- CuBa2S3 (Immm): phonons alone in r2SCAN, at 300 K electron MFP at room temperature (r²SCAN, incl. SOC correction if any) 11.0 nm, phonon-limited electrical resistivity at room temperature 59.96 μΩ·cm
- Sc5Si3 (P63/mcm): phonons alone in r2SCAN, at 300 K electron MFP at room temperature (r²SCAN, incl. SOC correction if any) 3.6 nm, phonon-limited electrical resistivity at room temperature 94.84 μΩ·cm; vs measured: resistivity = 143 μΩ cm (293 K)
- Al3AgZr12 (P4/mmm): phonons alone in r2SCAN, at 300 K electron MFP at room temperature (r²SCAN, incl. SOC correction if any) 2.1 nm, intrinsic (phonon-limited) resistivity ρ_e-ph at room temperature (r²SCAN plus SOC correction, if any) 90.46 μΩ·cm
- NbLuC2 (R-3m): the Boltzmann equation for a metal (on r2SCAN's electron-phonon coupling, with PBEsol's spin-orbit correction) electron MFP at room temperature (r²SCAN, incl. SOC correction if any) 10.1 nm, intrinsic (phonon-limited) resistivity ρ_e-ph at room temperature (r²SCAN plus SOC correction, if any) 36.56 μΩ·cm, line resistivity at 8 nm linewidth and 300 K (square cross-section, r2SCAN with any spin-orbit coupling correction) 72.0 μΩ·cm, electron Drude lifetime τ_D at room temperature from r2SCAN, with spin–orbit correction if any 14.5 fs, ρ_max/ρ_min over directions (r2SCAN, SOC-corrected where applicable) 1.25, phonon-limited resistivity at room temperature along the most conductive direction (r2SCAN, with any spin-orbit correction) 31.71 μΩ·cm
- Pt2Sc2Li (Immm): the Boltzmann equation for a metal (on r2SCAN's electron-phonon coupling, with PBEsol's spin-orbit correction) electron MFP at room temperature (r²SCAN, incl. SOC correction if any) 7.5 nm, phonon-limited electrical resistivity at room temperature 31.28 μΩ·cm, line resistivity at 8 nm linewidth and 300 K (square cross-section, r2SCAN with any spin-orbit coupling correction) 24.3 μΩ·cm, electron Drude lifetime τ_D at room temperature from r2SCAN, with spin–orbit correction if any 16.4 fs, ρ_max/ρ_min over directions (r2SCAN, SOC-corrected where applicable) 3.14, phonon-limited resistivity at room temperature along the most conductive direction (r2SCAN, with any spin-orbit correction) 17.07 μΩ·cm
- ordered Hf0.5Ti0.5C (R-3m): the Boltzmann equation for a metal (on r2SCAN's electron-phonon coupling, with PBEsol's spin-orbit correction) electron MFP at room temperature (r²SCAN, incl. SOC correction if any) 20.7 nm, phonon-limited electrical resistivity at room temperature 14.86 μΩ·cm, line resistivity at 8 nm linewidth and 300 K (square cross-section, r2SCAN with any spin-orbit coupling correction) 49.4 μΩ·cm, electron Drude lifetime τ_D at room temperature from r2SCAN, with spin–orbit correction if any 25.1 fs, ρ_max/ρ_min over directions (r2SCAN, SOC-corrected where applicable) 1.07, phonon-limited resistivity at room temperature along the most conductive direction (r2SCAN, with any spin-orbit correction) 14.24 μΩ·cm
- Ga3Zn2Ni7 (Fmmm): phonons alone in r2SCAN, at 300 K electron MFP at room temperature (r²SCAN, incl. SOC correction if any) 13.9 nm, intrinsic (phonon-limited) resistivity ρ_e-ph at room temperature (r²SCAN plus SOC correction, if any) 8.62 μΩ·cm
- WTa2 (I4/mmm): the Boltzmann equation for a metal (on r2SCAN's electron-phonon coupling, with PBEsol's spin-orbit correction) electron MFP at room temperature (r²SCAN, incl. SOC correction if any) 6.7 nm, intrinsic (phonon-limited) resistivity ρ_e-ph at room temperature (r²SCAN plus SOC correction, if any) 11.89 μΩ·cm, line resistivity at 8 nm linewidth and 300 K (square cross-section, r2SCAN with any spin-orbit coupling correction) 17.8 μΩ·cm, electron Drude lifetime τ_D at room temperature from r2SCAN, with spin–orbit correction if any 8.9 fs, ρ_max/ρ_min over directions (r2SCAN, SOC-corrected where applicable) 1.60, phonon-limited resistivity at room temperature along the most conductive direction (r2SCAN, with any spin-orbit correction) 10.40 μΩ·cm
- LaBa4O5 (I4): phonons alone in r2SCAN, at 300 K electron MFP at room temperature (r²SCAN, incl. SOC correction if any) 7.1 nm, intrinsic (phonon-limited) resistivity ρ_e-ph at room temperature (r²SCAN plus SOC correction, if any) 49.33 μΩ·cm
- Ga2ScTe4 (R-3m): the Boltzmann equation for a metal (on r2SCAN's electron-phonon coupling, with PBEsol's spin-orbit correction) electron MFP at room temperature (r²SCAN, incl. SOC correction if any) 2.7 nm, intrinsic (phonon-limited) resistivity ρ_e-ph at room temperature (r²SCAN plus SOC correction, if any) 134.86 μΩ·cm, line resistivity at 8 nm linewidth and 300 K (square cross-section, r2SCAN with any spin-orbit coupling correction) 164.6 μΩ·cm, electron Drude lifetime τ_D at room temperature from r2SCAN, with spin–orbit correction if any 5.8 fs, ρ_max/ρ_min over directions (r2SCAN, SOC-corrected where applicable) 1.33, phonon-limited resistivity at room temperature along the most conductive direction (r2SCAN, with any spin-orbit correction) 123.61 μΩ·cm
- Nb2BN (Cmcm): phonons alone in r2SCAN, at 300 K electron MFP at room temperature (r²SCAN, incl. SOC correction if any) 8.0 nm, intrinsic (phonon-limited) resistivity ρ_e-ph at room temperature (r²SCAN plus SOC correction, if any) 24.38 μΩ·cm
- ScAg2In4 (P4/mmm): phonons alone in r2SCAN, at 300 K electron MFP at room temperature (r²SCAN, incl. SOC correction if any) 10.6 nm, phonon-limited electrical resistivity at room temperature 16.91 μΩ·cm
- GeNb3S6 (P6_3/mcm): phonons alone in r2SCAN, at 300 K electron MFP at room temperature (r²SCAN, incl. SOC correction if any) 4.1 nm, intrinsic (phonon-limited) resistivity ρ_e-ph at room temperature (r²SCAN plus SOC correction, if any) 89.13 μΩ·cm
- MgSc3O (Pm-3m): phonons alone in r2SCAN, at 300 K electron MFP at room temperature (r²SCAN, incl. SOC correction if any) 8.1 nm, phonon-limited electrical resistivity at room temperature 27.90 μΩ·cm
- rocksalt yttrium arsenide: phonons alone in r2SCAN, at 300 K electron MFP at room temperature (r²SCAN, incl. SOC correction if any) 30.5 nm, phonon-limited electrical resistivity at room temperature 35.57 μΩ·cm
- In2Pd8Te (P4/mmm): the Boltzmann equation for a metal (on r2SCAN's electron-phonon coupling, with PBEsol's spin-orbit correction) electron MFP at room temperature (r²SCAN, incl. SOC correction if any) 15.4 nm, phonon-limited electrical resistivity at room temperature 23.22 μΩ·cm, line resistivity at 8 nm linewidth and 300 K (square cross-section, r2SCAN with any spin-orbit coupling correction) 61.4 μΩ·cm, electron Drude lifetime τ_D at room temperature from r2SCAN, with spin–orbit correction if any 22.9 fs, ρ_max/ρ_min over directions (r2SCAN, SOC-corrected where applicable) 1.08, phonon-limited resistivity at room temperature along the most conductive direction (r2SCAN, with any spin-orbit correction) 22.02 μΩ·cm
- Zn2PtBa (Cmcm): the Boltzmann equation for a metal (on r2SCAN's electron-phonon coupling, with PBEsol's spin-orbit correction) electron MFP at room temperature (r²SCAN, incl. SOC correction if any) 5.7 nm, intrinsic (phonon-limited) resistivity ρ_e-ph at room temperature (r²SCAN plus SOC correction, if any) 38.33 μΩ·cm, line resistivity at 8 nm linewidth and 300 K (square cross-section, r2SCAN with any spin-orbit coupling correction) 39.1 μΩ·cm, Drude relaxation time at room temperature 8.7 fs, ρ_max/ρ_min over directions (r2SCAN, SOC-corrected where applicable) 3.06, phonon-limited resistivity at room temperature along the most conductive direction (r2SCAN, with any spin-orbit correction) 27.66 μΩ·cm
- YSr5O6 (C2/m): phonons alone in r2SCAN, at 300 K electron MFP at room temperature (r²SCAN, incl. SOC correction if any) 10.4 nm, intrinsic (phonon-limited) resistivity ρ_e-ph at room temperature (r²SCAN plus SOC correction, if any) 32.20 μΩ·cm
- Ni5GeAs (P4/mmm): phonons alone in r2SCAN, at 300 K electron MFP at room temperature (r²SCAN, incl. SOC correction if any) 6.3 nm, intrinsic (phonon-limited) resistivity ρ_e-ph at room temperature (r²SCAN plus SOC correction, if any) 24.45 μΩ·cm
- AlPd2 (Pnma): phonons alone in r2SCAN, at 300 K electron MFP at room temperature (r²SCAN, incl. SOC correction if any) 10.7 nm, phonon-limited electrical resistivity at room temperature 13.05 μΩ·cm
- Pt7Sb (Fm-3m): the Boltzmann equation for a metal (on r2SCAN's electron-phonon coupling, with PBEsol's spin-orbit correction) electron MFP at room temperature (r²SCAN, incl. SOC correction if any) 2.6 nm, intrinsic (phonon-limited) resistivity ρ_e-ph at room temperature (r²SCAN plus SOC correction, if any) 70.98 μΩ·cm, line resistivity at 8 nm linewidth and 300 K (square cross-section, r2SCAN with any spin-orbit coupling correction) 83.4 μΩ·cm, electron Drude lifetime τ_D at room temperature from r2SCAN, with spin–orbit correction if any 6.9 fs, ρ_max/ρ_min over directions (r2SCAN, SOC-corrected where applicable) 1.00, phonon-limited resistivity at room temperature along the most conductive direction (r2SCAN, with any spin-orbit correction) 70.98 μΩ·cm
- AgPd2Ca2 (Immm): phonons alone in r2SCAN, at 300 K electron MFP at room temperature (r²SCAN, incl. SOC correction if any) 25.1 nm, phonon-limited electrical resistivity at room temperature 7.16 μΩ·cm
- InPd5As (P4/mmm): phonons alone in r2SCAN, at 300 K electron MFP at room temperature (r²SCAN, incl. SOC correction if any) 28.7 nm, intrinsic (phonon-limited) resistivity ρ_e-ph at room temperature (r²SCAN plus SOC correction, if any) 12.77 μΩ·cm
- GaTi3N (Cmcm): phonons alone in r2SCAN, at 300 K electron MFP at room temperature (r²SCAN, incl. SOC correction if any) 4.6 nm, phonon-limited electrical resistivity at room temperature 30.14 μΩ·cm
- ruthenium trioxide (P6_322): phonons alone in r2SCAN, at 300 K electron MFP at room temperature (r²SCAN, incl. SOC correction if any) 7.1 nm, intrinsic (phonon-limited) resistivity ρ_e-ph at room temperature (r²SCAN plus SOC correction, if any) 38.64 μΩ·cm
- L21 AlHfNi2: the Boltzmann equation for a metal (on r2SCAN's electron-phonon coupling, with PBEsol's spin-orbit correction) electron MFP at room temperature (r²SCAN, incl. SOC correction if any) 3.1 nm, intrinsic (phonon-limited) resistivity ρ_e-ph at room temperature (r²SCAN plus SOC correction, if any) 37.47 μΩ·cm, line resistivity at 8 nm linewidth and 300 K (square cross-section, r2SCAN with any spin-orbit coupling correction) 43.5 μΩ·cm, Drude relaxation time at room temperature 6.14 fs, ρ_max/ρ_min over directions (r2SCAN, SOC-corrected where applicable) 1.00, phonon-limited resistivity at room temperature along the most conductive direction (r2SCAN, with any spin-orbit correction) 37.47 μΩ·cm
- In2AuNa (Cmcm): the Boltzmann equation for a metal (on r2SCAN's electron-phonon coupling, with PBEsol's spin-orbit correction) electron MFP at room temperature (r²SCAN, incl. SOC correction if any) 10.6 nm, intrinsic (phonon-limited) resistivity ρ_e-ph at room temperature (r²SCAN plus SOC correction, if any) 19.81 μΩ·cm, line resistivity at 8 nm linewidth and 300 K (square cross-section, r2SCAN with any spin-orbit coupling correction) 37.7 μΩ·cm, Drude relaxation time at room temperature 11.8 fs, ρ_max/ρ_min over directions (r2SCAN, SOC-corrected where applicable) 2.13, phonon-limited resistivity at room temperature along the most conductive direction (r2SCAN, with any spin-orbit correction) 16.30 μΩ·cm
- SrCaMg (P4/nmm): phonons alone in r2SCAN, at 300 K electron MFP at room temperature (r²SCAN, incl. SOC correction if any) 9.9 nm, intrinsic (phonon-limited) resistivity ρ_e-ph at room temperature (r²SCAN plus SOC correction, if any) 17.76 μΩ·cm
- Ta4SiC2 (Cmcm): the Boltzmann equation for a metal (on r2SCAN's electron-phonon coupling, with PBEsol's spin-orbit correction) electron MFP at room temperature (r²SCAN, incl. SOC correction if any) 4.2 nm, phonon-limited electrical resistivity at room temperature 66.14 μΩ·cm, line resistivity at 8 nm linewidth and 300 K (square cross-section, r2SCAN with any spin-orbit coupling correction) 77.0 μΩ·cm, electron Drude lifetime τ_D at room temperature from r2SCAN, with spin–orbit correction if any 10.0 fs, ρ_max/ρ_min over directions (r2SCAN, SOC-corrected where applicable) 1.52, phonon-limited resistivity at room temperature along the most conductive direction (r2SCAN, with any spin-orbit correction) 53.07 μΩ·cm
- Ta2Re (I4/mmm): the Boltzmann equation for a metal (on r2SCAN's electron-phonon coupling, with PBEsol's spin-orbit correction) electron MFP at room temperature (r²SCAN, incl. SOC correction if any) 22.4 nm, phonon-limited electrical resistivity at room temperature 5.95 μΩ·cm, line resistivity at 8 nm linewidth and 300 K (square cross-section, r2SCAN with any spin-orbit coupling correction) 19.0 μΩ·cm, electron Drude lifetime τ_D at room temperature from r2SCAN, with spin–orbit correction if any 27.1 fs, ρ_max/ρ_min over directions (r2SCAN, SOC-corrected where applicable) 1.92, phonon-limited resistivity at room temperature along the most conductive direction (r2SCAN, with any spin-orbit correction) 5.00 μΩ·cm
- PaPd12In3 (P4/mmm): the Boltzmann equation for a metal (on r2SCAN's electron-phonon coupling, with PBEsol's spin-orbit correction) electron MFP at room temperature (r²SCAN, incl. SOC correction if any) 17.3 nm, phonon-limited electrical resistivity at room temperature 17.38 μΩ·cm, line resistivity at 8 nm linewidth and 300 K (square cross-section, r2SCAN with any spin-orbit coupling correction) 36.6 μΩ·cm, electron Drude lifetime τ_D at room temperature from r2SCAN, with spin–orbit correction if any 29.3 fs, ρ_max/ρ_min over directions (r2SCAN, SOC-corrected where applicable) 3.55, phonon-limited resistivity at room temperature along the most conductive direction (r2SCAN, with any spin-orbit correction) 13.22 μΩ·cm
- Rh5CrTi6 (Cmmm): phonons alone in r2SCAN, at 300 K electron MFP at room temperature (r²SCAN, incl. SOC correction if any) 2.5 nm, intrinsic (phonon-limited) resistivity ρ_e-ph at room temperature (r²SCAN plus SOC correction, if any) 49.63 μΩ·cm